Compound & Symmetry & Functional & E$_{form}$ [eV per atom] \\
\hline
Tl2Ba(SeO4)2 & R-3m & r²SCAN & -1.36 \\
CuO$_2$Rb & Cmcm, No. 63 & r²SCAN & -1.14 \\